Calculated properties

a-SiO2 terminated by OH at an areal density of 4.1 nm⁻², loss peak (mostly the O-H stretch of OH bonded to Si; the higher in wavenumber of 2 such) in the infrared difference spectrum (after less before, reacting groups only, field normal to the surface, 20 cm-1 line width) of the step O-H* + Si(nPr)(OMe)3 → O-Si(OMe)3* + C3H8, 1.5 nm² supercell / r²SCAN+rVV10 (remark: such values missed their lab check in r2SCAN+rVV10; one small patch, and a learned potential made the glass; the product may have lower forms) / harmonic frequency: 3861 cm^-1